Calculated properties

When a defect pair of F substituting for O and S substituting for O in quartz (silica) (P3221, No. 154) (spin magnetic moments of 1 and 0 μB in charge states 0 and -1, respectively, metastable in charge state -1) is calculated with HSE06 + one-dimensional multiphonon theory (remark: one charge is never the lowest (negative U); one vibration describes it poorly; near or past the s-wave limit, so it only shows fast capture; depends on where the coupling is taken; such values missed their lab check badly, and real capture can be far faster), the direct multiphonon-emission cross section for conduction-band electron capture at 300 K, q = 0 is 8.6e-14 cm², the direct multiphonon-emission cross section for conduction-band electron capture at 150 K, q = 0 is 1.1e-13 cm², the direct multiphonon-emission cross section for conduction-band electron capture at 450 K, q = 0 is 7.9e-14 cm², the direct multiphonon rate coefficient for electron capture at T = 300 K into the defect with initial charge q = 0 is 1.4e-06 cm³/s and the Eσ for electron capture near 300 K, initial charge state q = 0 is -0.01 eV. We ran DD-r²SCAN + one-dimensional multiphonon theory with HSE06 coupling on Tc substituting for In in c-indium(III) oxide (6-fold O-coordinated In site, mean distance 2.19 Å, total magnetic moment 2 μB for q = +2 and 3 μB for q = +1, metastable configuration for q = +1) (remark: from an extrapolated curve; other routes probably dominate; such values missed their lab check badly, and real capture can be far faster) and found that its direct multiphonon-emission cross section for conduction-band electron capture at 300 K, q = +2 is 4.4e-18 cm². When a vacancy of F in CaF2 (Fm-3m) (net spin 1 μB at charge 0 and 0 μB at charge -1) is calculated with r²SCAN + one-dimensional multiphonon theory with HSE06 coupling (remark: such values missed their lab check badly, and real capture can be far faster), the direct multiphonon-emission cross section for conduction-band electron capture at 300 K, q = 0 is 8.2e-15 cm². When Au substituting for Ti in antiferrodistortive STO (total spin moment of 0 μB in the -1 charge state and 1 μB in the -2 charge state) is calculated with DD-r²SCAN + one-dimensional multiphonon theory with HSE06 coupling (remark: one charge is never the lowest (negative U); depends on the cell's size; may include a distortion of the host itself; depends on where the coupling is taken; such values missed their lab check badly, and real capture can be far faster), the direct multiphonon-emission cross section for conduction-band electron capture at 300 K, q = -1 is 7.2e-16 cm². When a defect pair of Mg substituting for Zn and N substituting for O in monoclinic IGZO (P2/m, No. 10) (cation-ordered structure, O site coordinated by 2 Ga + 2 Zn, average distance 1.99 Å, total magnetic moment 2 μB for q = +3 and 1 μB for q = +2, metastable configuration for q = +3) is calculated with r²SCAN + one-dimensional multiphonon theory with HSE06 coupling (remark: one charge is never the lowest (negative U); the pair isn't bound at some charges; one charge would lose its carrier to a band; from an extrapolated curve; other routes probably dominate; depends on where the coupling is taken; such values missed their lab check badly, and real capture can be far faster), the direct multiphonon-emission cross section for conduction-band electron capture at 300 K, q = +3 is 9.5e-15 cm². When a defect pair of C substituting for O and the H interstitial in HZO (Pc, No. 7) (at an O site coordinated by 2 Hf and 2 Zr (mean distance 2.19 Å), magnetic moment 1 μB in charge state 0 and 0 μB in charge state -1, metastable configuration in charge state 0) is calculated with HISS + one-dimensional multiphonon theory with HSE06 coupling (remark: one charge is never the lowest (negative U); the host also self-traps holes; from an extrapolated curve; other routes probably dominate; such values missed their lab check badly, and real capture can be far faster), the direct NMP hole capture cross section, 300 K, charge state -1 is 6.7e-23 cm². When a defect pair of O substituting for N and a N vacancy defect in beta-silicon nitride (P63/m, No. 176) (N sites with 3 Si ligands, mean bond length 1.73 Å, and 3 Si ligands, mean bond length 1.74 Å, net spin moment 1 μB when the charge is +1 and 0 μB when it is 0) is calculated with DD-r²SCAN + one-dimensional multiphonon theory with HSE06 coupling (remark: one charge is never the lowest (negative U); depends on where the coupling is taken; such values missed their lab check badly, and real capture can be far faster), the direct NMP hole capture cross section, 300 K, charge state 0 is 5.8e-20 cm². When a defect pair of substitutional In and the O interstitial in c-silicon (total spin moment of 0 μB in the +1 charge state and 1 μB in the 0 charge state) is calculated with HISS + one-dimensional multiphonon theory with HSE06 coupling (remark: such values missed their lab check badly, and real capture can be far faster), the direct NMP hole capture cross section, 300 K, charge state 0 is 1.4e-14 cm².